Calculated properties

compound & case & method & remark & result \\
\hline
Bi-substituted beta-Ga$_{2}$O$_{3}$ (C2/m, Ga-site fraction 1.67%, dopant concentration 6.3×10²⁰ cm⁻³) & ordered array of neutral impurities, 6 nearest-neighbor O, pure host's r2SCAN lattice, spin-orbit coupling neglected & TASK on r²SCAN geometries & not checked against measurements & calculated average energy of the dopant-induced band in the gap above E$_{v}$ 1.35 eV; calculated E$_{bottom}$(in-gap impurity band) − E$_{V}$ 1.32 eV; calculated upper limit of the impurity-induced band of gap states above the valence band maximum (VBM) 1.36 eV; fractional occupancy f of the in-gap impurity band 100 %; weight of the in-gap impurity states on the Bi site 28 %; proportion of the impurity-induced gap states on the bismuth atom's nearest neighbours 61 % \\
4H-SiC (P63mc) doped with oxygen to 3.0×10²¹ cm⁻³ (6.25% of the silicon sites) & neutral dopant in a periodic supercell, quasi-cubic site with 4 C neighbors, undoped r2SCAN lattice parameters, C$_{s}$ site symmetry, without SOC & TASK on r²SCAN geometries & not checked against measurements; the structure may be peculiar to so small a cell; another form is close in energy, and other methods may prefer it; the valence band edge is ill-defined & calculated average energy of the dopant-induced band in the gap above E$_{v}$ 0.24 eV; calculated E$_{bottom}$(in-gap impurity band) − E$_{V}$ -0.04 eV; calculated upper limit of the impurity-induced band of gap states above the valence band maximum (VBM) 0.58 eV; fractional occupancy f of the in-gap impurity band 100 %; weight of the in-gap impurity states on the O site 35 %; proportion of the impurity-induced gap states on the oxygen atom's nearest neighbours 25 % \\